{"compound": "β-molybdenum monoboride", "space_group": "Cmcm", "system": "(001) surface plane, t_film = 9.2 Å", "method": "PBEsol", "density of states within about 0.2 eV of the Fermi level [states/eV per atom]": 0.646}
{"compound": "Li", "system": "(110) film, about 11 Å thick, with Sc for the outermost Li", "method": "PBEsol", "density of states within about 0.2 eV of the Fermi level [states/eV per atom]": 1.207}